Calculated properties

At the r2SCAN+U level, CuV2O6 (copper metavanadate) in P-1 shows a G-modulus of 30 GPa and a Young modulus of 73 GPa.
At the r2SCAN level, Sc4Ir2Pd in I4/mmm shows an average volume per atom of 18.6 Å³/atom.